Simulation summary

| Formula | System | Functional | Remark | Result |
|---|---|---|---|---|
| AlMe3 adsorbed on amorphous SiO2 with 2.1 OSiMe3 and 2.1 OH per nm² | coverage 0.69 per nm², intact | rev-vdW-DF2//r2SCAN+rVV10 | not checked against measurements; distant slab atoms move, so it may depend on the cell's size; one small patch, and a learned potential made the glass; the surface is metastable, as it has a lower form | adsorption energy relative to ½ Al2Me6 -0.49 eV |
| Al(acac)(CH3)2 adsorbed on Mo(321) | acac: acetylacetonate | rev-vdW-DF2 | some starts fell apart, so it may be short-lived | ΔE_ZPE,ads -0.05 eV; Bader net charge Q_ads -1.06 e; change in work function due to adsorption of one adsorbate per 1.67 nm² -0.42 eV; highest unscaled harmonic adsorbate frequency ω_max 3068 1/cm |
| gas-phase ion-pair formation e⁻ + SiH3Et → SiH2Et⁺ + H⁻ + e⁻ | - | ωB97M-V//ωB97X-D3(BJ) | not checked against measurements | 0 K thermochemical threshold energy 10.12 eV |
| InGaZnO₄ (amorphous, low density, 5.53 g/cm³) | In atom (bonded to 5 O; 3.04 Å from the defect) at an O vacancy (charge 0; the missing O was bonded to 3 In and 1 Ga; nearest metals In at 2.2 Å, Ga at 2.2 Å, In at 2.4 Å, In at 2.8 Å and In at 3.0 Å) | HSE06 on r2SCAN geometries | such values missed their lab check, which had only other elements; a learned potential made the glass; the sign means little, as η is near 1 | ¹¹⁵In C_Q -79 MHz |
| clean copper (111) surface | reaction Hf(NEtMe)4 → Hf(NEtMe)3* + NEtMe* (Hf(NEtMe)4 = tetrakis(ethylmethylamido)hafnium) at a full inhibitor layer of butanethiol (bound by BuSH → C4H9S* + ½ H2; 6.1 per nm²), in-plane cell area 1.48 nm² | optB88-vdW//r2SCAN+rVV10 | not checked against measurements; a higher saddle may lie on the way; a surface atom is drawn up, over an unknown barrier; from a constrained structure, not a true saddle; includes a rearrangement of the surface; the top may be a constrained point on the way into the layer | transition-state level, with the zero of energy at the separated reactants 1.56 eV; TS energy on the inhibited surface relative to that on the uninhibited surface, each at its best site 2.66 eV |
| gaseous InHCl2⁻ | doublet, anion of: dichlorohydridoindium | ωB97X-D3(BJ) | - | ZPVE 0.193 eV |
| initially bare RuAl(110), after adsorbing 23.9 H per nm² | 1.00 nm² cell | r2SCAN+rVV10 | r2SCAN+rVV10's magnetism here may be an artefact | mean net atomic charge (Bader) before modification, surface Ru that gains 4 added H neighbours -1.83 e; mean net atomic charge (Bader) after modification, surface Ru with 4 added H neighbours -1.14 e; dbb(Ru–Al), mean over intact back bonds, before modification, surface Ru bonded to 4 added H 2.577 Å; mean d(Ru–Al) of intact back bonds, post-modification, surface Ru with 4 added H 2.636 Å |
| a-Si:H with C_H = 10 at.% (simulation cell: H₁₂Si₁₀₈) | reaction Si-Si + NH3 → Si-NH2 + H-Si of one molecule with one Si-Si bond, at one 2.49 Å bond selected for its low-energy transition state, attacked Si coordinated to 4 Si, leaving Si to 4 Si at 82°, 111° and 132° to that bond | r2SCAN+rVV10 | barely checked against measurements; a learned potential made the glass; probably about 0.2 eV too low, to judge by coupled cluster on molecules; the highest of 2 saddles | energy barrier relative to the most stable pre-reaction complex at the bond 0.52 eV |
| amorphous gallium-zinc oxide (1:1 Ga:Zn) | O atom (bonded to 2 Ga and 1 Zn at 1.82 to 2.00 Å), pristine, quenched model 2 | r²SCAN | such values missed their lab check; a learned potential made the glass | ¹⁷O quadrupole coupling C_Q (eQV_zz/h) 4.72 MHz; electric-field-gradient (EFG) asymmetry η 0.76 |
| gas-phase MoI₄ + SiH₃ abstraction product complex before separation into MoI₃ and SiH₃I | quartet spin state | PW6B95-D3(BJ)//ωB97X-D3(BJ) | not checked against measurements | H − H(separated reactants) at 298 K -119.7 kJ mol⁻¹ |
| H-passivated Si(110) | reaction GaCl3(g) + H* → GaCl2* + HCl(g) (exchange with a surface group; the two bonds swap partners) at a surface Si atom, in-plane supercell area 1.25 nm² | ωB97M-V//r2SCAN+rVV10 | not checked against measurements; a higher saddle may lie on the way; other bonds change too | Ea from the adsorbed state 1.77 eV; ΔE‡ measured from the infinitely separated reactants 1.19 eV; reverse activation energy from the adsorbed products 1.17 eV; overall activation energy, largest rise from any state to a later one, with desorption included 1.77 eV |
| solid compound Ga(C₇H₁₃N)(N₃)H₂ (C₇H₁₃N denotes the species with SMILES C₁CN₂CCC₁CC₂) | molecular crystal in P21/c with Z = 8 in the primitive cell, ordered approximant of a disordered structure | PBE0-D4//rev-vdW-DF2 | the same calculation in rev-vdW-DF2 missed its lab check on differences between like compounds | energy of sublimation in the static-lattice approximation 106.0 kJ mol⁻¹; approximate solid-to-gas enthalpy change at 298 K (static energy change − 2RT) 101.1 kJ mol⁻¹; D4 vdW part of the vibrationless sublimation energy 87.4 kJ mol⁻¹ |